DFT results

HSE06 on r2SCAN geometries run on amorphous InGaZnO4 of low density (4.75 g/cm³), Zn atom (bonded to 4 O; 3.83 Å from the defect) at an O vacancy holding one H (charge +1; as H on metal; the missing O was bonded to 2 In and 1 Ga; nearest metals Ga at 1.7 Å, In at 2.0 Å, In at 2.4 Å, Ga at 3.3 Å and Zn at 3.8 Å) (remark: such values missed their lab check; a learned potential made the glass) finished: ⁶⁷Zn NMR quadrupolar coupling parameter C_Q = -29.0 MHz